DFT results

Formula, Symmetry, Case, Functional, Result
Mg₂ZnAs₂, P3m1, "substitutional Cd on the Zn site, 1 in 6", BLYP, calculated max. energy gap near E_F 0.645 eV; calculated E_LUMO − E_HOMO 0.645 eV
Al3GaS4F4, P3m1, -, rVV10, ΔH_f -2.0 eV per atom
Ta₄AuC₂P, P6̄m2, "neutral antisite Au on the Ta sublattice (site 1 of 2), 32-atom cell", r²SCAN, density of electronic states g(E) within roughly 0.4 eV on either side of the Fermi level 0.386 states/eV per atom
La₂Rh₂Pd, Immm, "(100) face, 6.9 Å film", r²SCAN, density of electronic states g(E) within roughly 0.2 eV on either side of the Fermi level 0.782 states/eV per atom
Ta8Pt, Fmmm, "Zr substituting for Ta (next to 8 Ta), 1 in 32", r2SCAN+D3(BJ), density of electronic states g(E) within roughly 0.4 eV on either side of the Fermi level 0.868 states/eV per atom
BaSbAs2, C2/m, -, LAK, density of electronic states g(E) within roughly 0.4 eV on either side of the Fermi level 0.058 states/eV per atom
Ti2Mo2C3, R-3m, "B substituting for C (next to 6 Ti), 1 in 12", r²SCAN, unit-cell edge length a 3.035 Å; c 29.36 Å; average nearest-neighbor distance at the 6-coordinate dopant site 2.175 Å; per-atom volume change ΔV/V_0 0.851 %
CaWO₄, I4₁/amd, "substitutional F on the O site, 1 in 24", r²SCAN, substitution energy 0.9 eV
TiVO4, I41md, "As substituting for O (next to 1 Ti and 2 V), 1 in 24", LDA, density of electronic states g(E) within roughly 0.4 eV on either side of the Fermi level 0.389 states/eV per atom; spin polarization P close to the Fermi level 77.28 %; total magnetic moment per cell 8.999 μ_B; max. atomic spin moment m_s 1.530 μ_B
NbRu₃, I4/mmm, -, r2SCAN+SOC, density of electronic states g(E) within roughly 0.2 eV on either side of the Fermi level 1.001 states/eV per atom; average Fermi velocity 4.805 10⁵ m/s
TiTaNb₂N₄, P4mm, -, r²SCAN, mean atomic volume 10 A^3/atom
UCu2P2O10, C2/m, -, PBEsol+U, max. atomic spin moment m_s 0.712 μ_B